According to HSE06, interstitial hydrogen near the interface between amorphous Y₂O₃ and the underlying amorphous SiO₂ (3.7 Å from interface 1 in a-Y₂O₃, bonded to 1 O for q = +1 and to 3 Y for q = -1) (remark: one site in one model; a metastable level; includes a wider rearrangement of the stack; the H stays a proton, with its electrons on the stack's own atoms; its depth differs with its charge; this method missed its lab check) has an Et − Ev (+1/0), a-Y₂O₃ of 4.44 eV, a CTL (+1/0) depth below the a-Y₂O₃ CBM of 0.71 eV, an Et − Ev (+1/0), a-SiO₂ of 6.00 eV, a CTL (+1/0) depth below the a-SiO₂ CBM of 1.48 eV, an Et − Ev (0/-1), a-Y₂O₃ of 1.57 eV and a CTL (0/-1) depth below the a-Y₂O₃ CBM of 3.59 eV.